Simulation summary

amorphous oxide of In and Zn in the atomic ratio 1:5, Zn atom (bonded to 4 O at 1.89 to 1.98 Å), defect-free, quenched sample 1 | LAK on r2SCAN geometries (remark: such values missed their lab check; a learned potential made the glass) | quadrupole coupling C_Q of ⁶⁷Zn: -13.2 MHz
amorphous InGaZnO4 with a low mass density of 5.24 g cm⁻³, Zn atom (bonded to 4 O; 3.80 Å from the defect) at an O vacancy holding one H (charge +1; as H on metal; the missing O was bonded to 2 In and 1 Ga; nearest metals Ga at 1.8 Å, In at 2.3 Å, In at 2.4 Å, Ga at 3.3 Å and In at 3.4 Å) | HSE06 on r2SCAN geometries (remark: such values missed their lab check; a learned potential made the glass) | quadrupole coupling C_Q of ⁶⁷Zn: 26.5 MHz
a-InGaZnO (In:Ga:Zn = 1:1:4), Zn atom (bonded to 4 O at 1.93 to 2.00 Å), defect-free, quenched sample 4 | r2SCAN with semicore states (remark: such values missed their lab check; a learned potential made the glass; the sign means little, as η is near 1) | quadrupole coupling C_Q of ⁶⁷Zn: -9.9 MHz
a-InGaZnO (In:Ga:Zn = 1:3:6), Zn atom (bonded to 4 O at 1.94 to 2.09 Å), defect-free, quenched sample 4 | LAK on r2SCAN geometries (remark: such values missed their lab check; a learned potential made the glass) | quadrupole coupling C_Q of ⁶⁷Zn: 16.8 MHz
amorphous oxide of In and Zn in the atomic ratio 1:3, Zn atom (bonded to 4 O; to 5 O without the defect; 3.43 Å from the defect) at interstitial H (charge -1; as H on metal; nearest metals In at 2.0 Å, In at 2.1 Å, Zn at 2.4 Å, Zn at 2.6 Å and Zn at 2.7 Å) | HSE06 on r2SCAN geometries (remark: such values missed their lab check; a learned potential made the glass; usually not the lowest form at this charge) | quadrupole coupling C_Q of ⁶⁷Zn: -11.6 MHz
a-InGaZnO (In:Ga:Zn = 1:3:2), Zn atom (bonded to 4 O; 3.98 Å from the defect) at an O vacancy holding one H (charge -1; as H on metal; the missing O was bonded to 1 In, 1 Ga and 1 Zn; nearest metals Zn at 1.5 Å, Ga at 1.6 Å, In at 2.4 Å, Ga at 3.1 Å and Zn at 3.3 Å) | r2SCAN meta-GGA (remark: such values missed their lab check; a learned potential made the glass; the structure isn't a minimum in HSE06; metals trap two of the electrons, and in HSE06 such forms are almost never as stable as charge +1) | quadrupole coupling C_Q of ⁶⁷Zn: 13.0 MHz | field-gradient asymmetry η: 0.76